ZrSeH2 [R3m] / MACE-MPA-0 (machine-learned potential) / elastic constant C44 57.68 GPa / VRH Poisson's ratio 0.192 / longitudinal wave velocity of the polycrystalline aggregate 5.455 km s⁻¹ / polycrystalline transverse sound velocity 3.369 km s⁻¹ / Debye temperature Θ_D from the average sound velocity 478.2 K